DFT results

ordered AlSe₀.₇₅S₀.₂₅ (P3m1) by PBE+D3(BJ) → electron effective mass m* 0.76 m0
WNbKO₆ (Imma) by GGA-PBEsol → electron effective mass m* 0.77 m0
Mg₂PBr (R3m), -3% equibiaxial strain in (112̄0), other strain components zero by GLLB-SC → electron effective mass m* 0.28 m0
HfSSe (P2/m) by PBE+D3(BJ) → electron effective mass m* 0.39 m0
MoW₂O₉ (Cmmm), biaxially strained by +1.5% in the (001) plane by GGA-PBE (remark: doubtful: the gap is so narrow that the bands may be inverted) → electron effective mass m* 0.24 m0
ZnSiO3 (Cm), +1% biaxial strain in the (001) plane by PBE+D4 → electron effective mass m* 0.31 m0
TaInS₂Se₂ (Pm) by r2SCAN+rVV10 (remark: doubtful: the gap is so narrow that the bands may be inverted) → electron effective mass m* 0.68 m0
ordered CdS₀.₅Se₀.₅ (R3m), +5.4% shear, axes [112̄0] and [0001] by vdW-DF2 (remark: doubtful: the gap is so narrow that the bands may be inverted) → electron effective mass m* 0.05 m0
Be₃CdTe₄ (Cm) by LDA → electron effective mass m* 0.43 m0
ordered W₀.₅Mo₀.₅SSe (P6̄m2), uniaxially strained by -0.5% along [11̄00] by PBE+D3(BJ) → electron effective mass m* 0.65 m0
MgB2SnO6 (R-3) by LDA → electron effective mass m* 0.69 m0
Na₂KAsO₄ (I4̄2m) by PBE+D3(BJ) → electron effective mass m* 0.46 m0
WMo3S8 (Pmm2) by rev-vdW-DF2 (remark: doubtful) → electron effective mass m* 0.70 m0
Ge₃SSeTe (P3m1) by LDA → electron effective mass m* 0.32 m0
BaB₂ZrO₆ (R3̄) by GGA-PBEsol → electron effective mass m* 1.29 m0
NbAlCd₂S₆ (R3), biaxially strained by +1.5% in the (112̄0) plane by GGA-PBE → electron effective mass m* 0.34 m0
Sn₂LaRbO₆ (I4̄2m) by mBJ → electron effective mass m* 0.35 m0
zinc-blende AlP (F-43m), +1.2% uniaxial strain along [110] by r²SCAN (remark: doubtful: the result may have an error that comes from the set-up or the analysis) → electron effective mass m* 0.34 m0
magnesium chromate (MgCrO₄) (Cmcm), uniaxially strained by +1% along [001] by optB88-vdW → electron effective mass m* 2.69 m0
baddeleyite titanium dioxide, biaxially strained by -1.5% in the (010) plane by revPBE → electron effective mass m* 1.47 m0 [lab value: unstrained TiO2 (anatase, I41/amd): electron mass 1 m_e (smallest effective mass, slightly oxygen-deficient)]
MnK₂S₂ (Ibam), uniaxially strained by +1.6% along [100] by LDA (remark: doubtful) → electron effective mass m* 3.60 m0
TiSO₅ (Pnma), +1.5% shear, axes [100] and [001] by r2SCAN+D3(BJ) (remark: doubtful) → electron effective mass m* 1.18 m0
ScGe₂SbTe₅ (P3m1) by GGA-PBEsol → electron effective mass m* 0.42 m0
ordered Ge₀.₇₅Si₀.₂₅O₂ (C2/m) by GGA-PBE → electron effective mass m* 0.28 m0
ordered GaP₀.₂As₀.₈ (I4̄m2) by LAK → electron effective mass m* 0.07 m0
clinopyroxene MgGeO3 (C2/c), at 3 GPa by rev-vdW-DF2 → electron effective mass m* 0.35 m0
Zn₆CdCaS₈ (P4̄2m) by GGA-PBE → electron effective mass m* 0.18 m0
Zn4Te3S (P-43m), -0.8% biaxial strain in the (001) plane by rSCAN → electron effective mass m* 0.26 m0
ordered ZnS₀.₆Se₀.₂Te₀.₂ (Imm2), biaxially strained by -1.5% in the (001) plane by LAK → electron effective mass m* 0.18 m0
GeC7 (P-43m) by PBE+D3(BJ) → electron effective mass m* 0.44 m0
GaYN₂ (R3̄m) by GGA-PBE → electron effective mass m* 0.42 m0
LiNbCl6, sheet by GGA-PBEsol → electron effective mass m* 2.06 m0